ScPoAt in Pmmn
functional: r2SCAN+rVV10
principal EFG component V_zz at the Sc site: 1.61 ×10²¹ V/m²
asymmetry parameter η of the Sc EFG tensor: 0.46
magnitude of the Sc quadrupole coupling constant: 8.56 MHz
highest ν_NQR(Sc): 1.79 MHz
principal EFG component V_zz at the Po site: 9.58 ×10²¹ V/m²
asymmetry parameter η of the Po EFG tensor: 0.19